[TASK] B replacing Si near the interface of SiO2 on Si(001), at a depth of 0.6 Å in the Si from interface 1 (remark: one site in one model; the same calculation in HSE06 missed its lab check): ε(0/-1) − E_VBM, Si = 0.42 eV
[harmonic transition-state theory on r2SCAN+rVV10//rev-vdW-DF2] the reaction SiHCl3* → SiHCl2* + Cl* on Ni-terminated δ-Ni2Si(100) (axes b < a < c) precovered with 5.7 CO per nm², 1.05 nm² cell (remark: the same calculation in rev-vdW-DF2 missed its lab check on clean surfaces' barriers; the saddle has no imaginary mode on a rigid slab; the layer rearranges into a higher form than its reference, and a lower one may exist; the barrier may be too low, as DFT didn't follow the whole path): log10 of the unblocked reaction probability per gas-surface encounter at 300 °C (no blocking by the layer) = -1.9
[r2SCAN on HSE06 geometries] beta-Ga2O3, lithium-for-gallium substitution adjacent to a titanium-for-gallium substitution (Li_Ga–Ti_Ga), charge 0, spin 1/2, on the Ga site with 4 O at a mean 1.84 Å and the Ga site with 6 O at a mean 2.00 Å, about C1 symmetry, nucleus: Ga with 4 O at 1.83 to 1.86 Å, 3.31 Å from the atom with the most spin (remark: the sign means little, as η is near 1): nuclear quadrupole coupling constant (NQCC) of gallium-69 = 15.8 MHz
[r2SCAN+rVV10] single Pd atom adsorbed on 4H-SiC(0001) whose top-layer Si atoms each carry one H: dTS(ad–H), shortest, lowest-barrier hop = 1.69 Å, adatom z coordinate at the saddle point of the easiest hop, with the clean surface's topmost atom at z = 0 = 0.42 Å, Bader partial charge at the lowest-barrier hop's transition state = -0.16 e, magnitude of the adatom's Hirshfeld magnetic moment (spin only) at the easiest hop's transition state = 0.00 μB